First-principles data

crystal & method & remark & acid dissociation exponent at 25 °C \\
\hline
proton dissociation step [Co(NH3)5(H2O)]^3+ <=> [Co(NH3)5(OH)]^2+ + H^+ in water & ωB97M-V/C-PCM//B3LYP-D4 with no outer waters and a literature proton hydration energy & the same calculation in ωB97M-V/SMD missed its lab check & -1.4 \\
aqueous-phase conversion of [TaF(OH)5]⁻ to [TaOF(OH)4]²⁻ with release of H⁺ & r2SCAN-D4/SMD//B3LYP-D4 with no outer waters and a literature proton hydration energy & the same calculation in ωB97M-V/SMD missed its lab check; the method's mean absolute error on like measurements is 4.0 log units & 13.3 \\